[r²SCAN+rVV10] rhombohedral ordered PtTe0.5Se0.5 (#160): reflectance trough wavelength = 690 nm, R at the reflectance dip = 49 %
[r²SCAN+rVV10] rhombohedral PuHBrCl (#160): Bader volume averaged over Pu sites = 19.1 Å3, Bader volume averaged over H sites = 7.1 Å3, Bader volume averaged over Br sites = 33.3 Å3, Bader volume averaged over Cl sites = 29.0 Å3